We ran DFT (PBEsol) on Na2In2Se3S (Cm) and found that its bulk modulus B0 is 44 GPa.